First-principles data

Q: What does r²SCAN ΔSCF on r²SCAN+rVV10 geometries give for a surface Zn atom (bonded to 4 O; 2.5 Å below the adsorbate-free surface's top heavy atom) beside the adsorbed product of the step O-H* + AlMe3 → O-AlMe2* + CH4 on amorphous InGaZnO4 surface with OH at an areal density of 6.9 nm⁻² (adsorption density 0.86 nm⁻²) (remark: its lab check passed, but had no case like this; one small patch, and a learned potential made the glass; the surface is metastable, as it has a lower form; the product may have lower forms)?
A: The EB(Zn 2p3/2) − EB(substrate Zn 2p3/2) is 0.16 eV, the Zn 2p3/2 initial-state shift vs. the substrate line is -0.06 eV and the final-state (screening) contribution to the Zn 2p3/2 binding energy shift from the substrate line is 0.22 eV.